DFT results

Calculations on NiP in P6_3/mmc with r2SCAN+rVV10 yield a density ρ of 6.10 g/cm3, a cohesion energy of 4.67 eV atom⁻¹ and a Fermi-level density of states of 0.335 per eV per atom.